Computed values

bare Co(0001) versus amorphous SiO2 with 4.1 OH per nm², initial uptake of bis(cyclopentadienyl)cobalt after the inhibitor bis(dimethylamino)dimethylsilane (100 Pa; a layer with a one-molecule gap in each cell wherever it stays, which leaves Co(0001) with none), precursor at 10 Pa; transition-state theory on r²SCAN+rVV10 (no better than guessing on published processes) (remark: this method missed its lab check on sticking probabilities; first steps on ideal surfaces, not a film's selectivity; one patch of a glass that a learned potential made; the slab has a lower form; this approach missed its lab check on selectivity; uptake on Co(0001) may be too high; uptake on SiO2 is rough); decadic logarithm of the uptake rate ratio r(Co(0001))/r(SiO$_2$) at 150 °C: 14.3; decadic logarithm of the uptake rate ratio r(Co(0001))/r(SiO$_2$) at 250 °C: 12.5; decadic logarithm of the uptake rate ratio r(Co(0001))/r(SiO$_2$) at 350 °C: 11.3